r²SCAN+rVV10 shifted to the HSE06 gap predicts that SiOCl2 [P-1] has a refractive index (589 nm, 16° from c) of 1.59, a refractive index for 589 nm light polarised at an angle of 24° to the b-axis of 1.60 and a n(589 nm) at 35° from the a axis of 1.69.

r²SCAN+rVV10 shifted to the HSE06 gap predicts that C12H16O3 [P-1] has a refractive index (589 nm, 44° from c) of 1.54, a n(589 nm) at 28° from the a axis of 1.79 and a refractive index for 589 nm light polarised at an angle of 19° to the b-axis of 1.99.

r²SCAN+rVV10 shifted to the HSE06 gap predicts that RbBaNpS4 [I4mm] has an ordinary-ray index of refraction at a wavelength of 589 nm of 2.89 and a refractive index n in the crystallographic c direction at λ = 589 nm of 2.69.

r²SCAN shifted to the HSE06 gap gives MnPaPu2O8 [P-1] a refractive index (589 nm, 44° from c) of 2.29, a refractive index for 589 nm light polarised at an angle of 25° to the b-axis of 2.46 and a n(589 nm) at 47° from the a axis of 2.53.

r²SCAN shifted to the HSE06 gap predicts that RbKSb2O4 [C2] has an index of refraction along b at a wavelength of 589 nm of 1.86, an index of refraction at 589 nm approximately perpendicular to the bc-plane of 1.94 and a refractive index (589 nm, 9° from c) of 2.04.

r²SCAN+rVV10 shifted to the HSE06 gap gives C15H8F5NO3 [P21] an index of refraction at 589 nm approximately perpendicular to the bc-plane of 1.56, an index of refraction along b at a wavelength of 589 nm of 1.77 and a refractive index (589 nm, 6° from c) of 1.94.

r²SCAN shifted to the HSE06 gap predicts that BaZr(PO4)2 [P-3] has an ordinary-ray index of refraction at a wavelength of 589 nm of 1.70 and a refractive index n in the crystallographic c direction at λ = 589 nm of 1.73.

r²SCAN+rVV10 shifted to the HSE06 gap gives CsOsOBr4 [C2/m] an index of refraction along b at a wavelength of 589 nm of 0.87, a n(589 nm) at 5° from the a axis of 2.04 and a n(589 nm) nearly ⊥ ab of 2.72.

r²SCAN+rVV10 shifted to the HSE06 gap predicts that C10H18 [P21/c] has a refractive index n in the crystallographic c direction at λ = 589 nm of 1.59, an index of refraction along b at a wavelength of 589 nm of 1.63 and a n(589 nm) for E ⊥ bc of 1.69.

r²SCAN+rVV10 shifted to the HSE06 gap predicts that C18H22Cl4N10O3Re2 [C2/m] has a n(589 nm) at 40° from the a axis of 1.78, an index of refraction along b at a wavelength of 589 nm of 1.81 and a refractive index (589 nm, 34° from c) of 1.89.

r²SCAN+rVV10 shifted to the HSE06 gap predicts that Ga4SnSe7 [Pc] has an index of refraction along b at a wavelength of 589 nm of 2.82, a na(589 nm) of 2.83 and a refractive index n for 589 nm light polarised normal to (001) of 2.92.

r²SCAN shifted to the HSE06 gap gives Ca2ZnPN [P21/m] a refractive index (589 nm, 4° from c) of 2.75, an index of refraction at 589 nm approximately perpendicular to the bc-plane of 2.98 and an index of refraction along b at a wavelength of 589 nm of 3.11.

r²SCAN+U shifted to the HSE06 gap gives CrPuO3 [Pnma] a na(589 nm) of 2.36, an index of refraction along b at a wavelength of 589 nm of 2.39 and a refractive index n in the crystallographic c direction at λ = 589 nm of 2.35.

r²SCAN+rVV10 shifted to the HSE06 gap predicts that BaSrAsCl [R3m] has an ordinary-ray index of refraction at a wavelength of 589 nm of 2.85 and a refractive index n in the crystallographic c direction at λ = 589 nm of 2.73.

r²SCAN+rVV10 shifted to the HSE06 gap predicts that PtS2 [P63mc] has an ordinary-ray index of refraction at a wavelength of 589 nm of 4.67 and a refractive index n in the crystallographic c direction at λ = 589 nm of 4.02.

r²SCAN shifted to the HSE06 gap predicts that scheelite-type AgIO4 has an ordinary-ray index of refraction at a wavelength of 589 nm of 2.46 and a refractive index n in the crystallographic c direction at λ = 589 nm of 2.38.

r²SCAN+rVV10 shifted to the HSE06 gap predicts that Fr5H3Br2 [C2/m] has an index of refraction along b at a wavelength of 589 nm of 1.75, a refractive index (589 nm, 16° from c) of 1.76 and a n(589 nm) at 52° from the a axis of 1.77.

r²SCAN+rVV10 shifted to the HSE06 gap predicts that C14H13AgClN5O4 [P21/m] has a refractive index (589 nm, 39° from c) of 1.61, an index of refraction along b at a wavelength of 589 nm of 1.82 and a n(589 nm) at 31° from the a axis of 2.27.

r²SCAN shifted to the HSE06 gap gives TbCuSnS3 [P21/m] an index of refraction along b at a wavelength of 589 nm of 3.08, a n(589 nm) at 7° from the a axis of 3.12 and a n(589 nm) nearly ⊥ ab of 3.15.

r²SCAN shifted to the HSE06 gap gives PbYbF5 [C2/c] a refractive index (589 nm, 42° from c) of 1.61, a n(589 nm) at 46° from the a axis of 1.63 and an index of refraction along b at a wavelength of 589 nm of 1.63.

r²SCAN+rVV10 shifted to the HSE06 gap gives KNaPb2Cl6 [R3] an ordinary-ray index of refraction at a wavelength of 589 nm of 1.93 and a refractive index n in the crystallographic c direction at λ = 589 nm of 1.91.

r²SCAN+U+rVV10 shifted to the HSE06 gap predicts that NaMnPuBr6 [P-31c] has an ordinary-ray index of refraction at a wavelength of 589 nm of 1.83 and a refractive index n in the crystallographic c direction at λ = 589 nm of 1.79.

r²SCAN+rVV10 shifted to the HSE06 gap gives C14H6AgN7O3 [Cm] a n(589 nm) at 4° from the a axis of 1.72, an index of refraction along b at a wavelength of 589 nm of 1.86 and a n(589 nm) nearly ⊥ ab of 2.04.

r²SCAN shifted to the HSE06 gap gives BaBi2Ga2O7 [C2] a refractive index n for 589 nm light polarised normal to (001) of 1.92, a na(589 nm) of 2.02 and an index of refraction along b at a wavelength of 589 nm of 2.02.

r²SCAN+rVV10 shifted to the HSE06 gap gives WMo2Se4S2 [P3m1] an ordinary-ray index of refraction at a wavelength of 589 nm of 4.87 and a refractive index n in the crystallographic c direction at λ = 589 nm of 3.21.

r²SCAN+U+rVV10 shifted to the HSE06 gap predicts that (NH4)2VOF4 [Pna21] has a na(589 nm) of 1.59, an index of refraction along b at a wavelength of 589 nm of 1.56 and a refractive index n in the crystallographic c direction at λ = 589 nm of 1.61.

r²SCAN+rVV10 shifted to the HSE06 gap predicts that Cs2Cu2PdBr6 [C2/m] has a n(589 nm) at 5° from the a axis of 1.95, an index of refraction along b at a wavelength of 589 nm of 3.60 and a n(589 nm) nearly ⊥ ab of 3.01.

r²SCAN+U shifted to the HSE06 gap gives MnNbVO6 [Cm] a refractive index n in the crystallographic c direction at λ = 589 nm of 2.33, an index of refraction along b at a wavelength of 589 nm of 2.38 and a n(589 nm) for E ⊥ bc of 2.65.

r²SCAN+rVV10 shifted to the HSE06 gap gives BaSnS3 [Pnma] a na(589 nm) of 3.03, an index of refraction along b at a wavelength of 589 nm of 2.89 and a refractive index n in the crystallographic c direction at λ = 589 nm of 2.74.

r²SCAN shifted to the HSE06 gap gives KIrAsO6 [P312] an ordinary-ray index of refraction at a wavelength of 589 nm of 2.59 and a refractive index n in the crystallographic c direction at λ = 589 nm of 2.11.

r²SCAN+rVV10 shifted to the HSE06 gap gives K2CuVS4 [Fddd] a na(589 nm) of 2.81, an index of refraction along b at a wavelength of 589 nm of 2.52 and a refractive index n in the crystallographic c direction at λ = 589 nm of 2.41.

r²SCAN+U shifted to the HSE06 gap predicts that CrVF6 [R-3] has an ordinary-ray index of refraction at a wavelength of 589 nm of 1.63 and a refractive index n in the crystallographic c direction at λ = 589 nm of 1.64.